When ScGa in Cmcm is calculated with r²SCAN, the unscreened plasma energy of free electrons is 3.52 eV, the least unscreened plasma energy over polarisations is 2.90 eV, the lowest plasmon is 14.09 eV, the plasmonic quality −ε1/ε2 at 633 nm is 0.15, the sunlight absorbed by an opaque piece is 48 % and the daylight through a 10 nm film is 36 %.